According to PBEsol ΔSCF on r²SCAN+rVV10 geometries, a Cl atom (bonded to 2 La of the surface) of reacted Si2Cl6 (split into Cl4Si2 (on La and O) and 2 × Cl (on La)) on clean hexagonal La₂O₃(0001) (adsorbed at a surface density of 0.83 × 10¹⁴ per cm²) (remark: not checked against measurements; other products may be lower; a little less sure, as it converged slowly) has a chemical shift ΔE_b of the chlorine 2p3/2 binding energy relative to chlorine bonded to silicon in Si₂Cl₆ vapour of -4.21 eV.